DFT results

Calculations on LaScN2 (P3m1) with DFT-PBEsol yield an average volume per atom of 14.4 Å3/atom.
With r2SCAN+D3(BJ), we obtain for 3R-niobium(IV) sulfide an average volume per atom of 19.4 Å3/atom.